cubic sodium iodide (Fm-3m), pressure: 1 GPa; r²SCAN; unit-cell parameter a: 6.340 Å; mass per unit volume: 3.907 g cm⁻³; avg. NN distance rNN: 3.170 Å; distance from sodium to the closest atom in its first coordination shell: 3.170 Å; distance from sodium to the furthest atom in its first coordination sphere: 3.170 Å; relative volume change: -4.873 % [measured: NaI (Fm-3m) at ambient pressure: density = 3.67 g/cm³; NaI (rocksalt, Fm-3m) at ambient pressure: a = 6.473 Å (298 K)]
tetragonal indium metal (I4/mmm); PBEsol (remark: doubtful); unit-cell parameter a: 3.728 Å; c-axis lattice parameter: 3.674 Å [measured: a = 4.598 Å (tetragonal, 298 K, face-centred cell)]
tetragonal Ni4BC (I422); PBEsol; unit-cell parameter a: 4.836 Å; c-axis lattice parameter: 4.314 Å; mass per unit volume: 8.480 g cm⁻³; avg. NN distance rNN: 2.087 Å
trigonal Al2GaIn3N6 (P3m1), (11-20)-plane biaxial strain: -1.2%; PBEsol; unit-cell parameter a: 3.303 Å; c-axis lattice parameter: 16.19 Å; mass per unit volume: 5.928 g cm⁻³; avg. NN distance rNN: 1.966 Å; distance from gallium to the closest atom in its first coordination shell: 1.911 Å; distance from gallium to the furthest atom in its first coordination sphere: 2.009 Å